DFT (r2SCAN) run on Tc2Os3C [P-3m1] finished: density = 17.06 g/cm³, energy above competing phases = 44 meV/atom, cohesive energy = 7.45 eV/atom, states at Fermi level = 0.45 per eV per atom
DFT (r2SCAN) run on orthorhombic W7N [Amm2, No. 38] finished: density = 18.61 g/cm³, cohesive energy = 7.61 eV/atom, states at Fermi level = 0.463 per eV per atom
DFT (r2SCAN) run on ZnBeGe2N4 [I-4] finished: density = 5.59 g/cm³, energy above competing phases = 38 meV/atom, cohesive energy = 4.54 eV/atom
r2SCAN+rVV10 run on rhombohedral InAsSe3 [R3m, No. 160] finished: density = 5.85 g/cm³, energy above competing phases = 27 meV/atom, cohesive energy = 3.14 eV/atom
r2SCAN+rVV10 run on orthorhombic HgMg2As2 [Ibca, No. 73] finished: density = 5.47 g/cm³, energy above competing phases = 103 meV/atom, cohesive energy = 2.52 eV/atom
DFT (r2SCAN) run on InS [P2/m] finished: density = 4.89 g/cm³, energy above competing phases = 9 meV/atom, cohesive energy = 3.37 eV/atom; vs expt.: InS (orthorhombic, Pnnm): density = 5.2 g/cm³ (298 K)
DFT (r2SCAN) run on tetragonal Tc2Ge [I4/mmm, No. 139] finished: density = 10.68 g/cm³, cohesive energy = 5.58 eV/atom, states at Fermi level = 0.503 per eV per atom
DFT (r2SCAN) run on hexagonal TaTi4N5 [P63/mmc, No. 194] finished: density = 7.57 g/cm³, energy above competing phases = 11 meV/atom, cohesive energy = 6.88 eV/atom, states at Fermi level = 0.36 per eV per atom
DFT (r2SCAN) run on hexagonal Ru3MoB4 [P-6m2, No. 187] finished: density = 8.87 g/cm³, energy above competing phases = 123 meV/atom, cohesive energy = 6.44 eV/atom, states at Fermi level = 0.32 per eV per atom
r2SCAN+rVV10 run on CuAu-ordered In0.5Al0.5As finished: density = 4.80 g/cm³, energy above competing phases = 12 meV/atom, cohesive energy = 3.60 eV/atom
DFT (r2SCAN) run on BeCdZn2P4 [P21] finished: density = 4.56 g/cm³, energy above competing phases = 118 meV/atom, cohesive energy = 2.85 eV/atom
DFT (r2SCAN) run on NaSrMgGaSe4 [I-4] finished: density = 4.13 g/cm³, cohesive energy = 3.62 eV/atom
DFT (r2SCAN) run on rhombohedral Zr3Sc4O12 [R3, No. 146] finished: density = 4.84 g/cm³, energy above competing phases = 13 meV/atom, cohesive energy = 7.32 eV/atom
DFT (r2SCAN) run on tetragonal ThGd2CaAs4 [I4/mmm, No. 139] finished: density = 6.95 g/cm³, energy above competing phases = 10 meV/atom, cohesive energy = 5.11 eV/atom, states at Fermi level = 0.01 per eV per atom
DFT (r2SCAN) run on tetragonal CuNbZrSi2As2 [P4/nmm, No. 129] finished: density = 6.63 g/cm³, energy above competing phases = 37 meV/atom, cohesive energy = 5.08 eV/atom, states at Fermi level = 0.29 per eV per atom
DFT (r2SCAN) run on trigonal Bi3DyPbSi3O13 [P-3, No. 147] finished: density = 7.43 g/cm³, energy above competing phases = 10 meV/atom
DFT (r2SCAN) run on tetragonal Ge4SiO4Se6 [I-4, No. 82] finished: density = 3.30 g/cm³, cohesive energy = 4.22 eV/atom
DFT-PBEsol run on V5Ge3 [I4/mcm] finished: density = 7.33 g/cm³, energy above competing phases = -26 meV/atom, states at Fermi level = 0.59 per eV per atom
DFT (r2SCAN) run on monoclinic Al2Zr5SiN [C2/m, No. 12] finished: density = 5.68 g/cm³, energy above competing phases = 49 meV/atom, cohesive energy = 5.93 eV/atom, states at Fermi level = 0.52 per eV per atom
DFT (r2SCAN) run on rhombohedral BaZn2As2O8 [R-3, No. 148] finished: density = 5.32 g/cm³, energy above competing phases = 13 meV/atom, cohesive energy = 4.45 eV/atom
r2SCAN+rVV10 run on monoclinic Nd3TlCs2Te6 [C2/m, No. 12] finished: density = 5.84 g/cm³, energy above competing phases = 13 meV/atom
r2SCAN+rVV10 run on AgAuSiSe3 [P21/c] finished: density = 6.04 g/cm³, energy above competing phases = 73 meV/atom, cohesive energy = 3.55 eV/atom
r2SCAN+rVV10 run on cubic Cs2RuOsC6N6 [Fm-3m, No. 225] finished: density = 4.24 g/cm³, energy above competing phases = -18 meV/atom, cohesive energy = 6.00 eV/atom
DFT (r2SCAN) run on monoclinic VBiCs2O6 [P21/m, No. 11] finished: density = 5.05 g/cm³, energy above competing phases = 12 meV/atom, cohesive energy = 4.44 eV/atom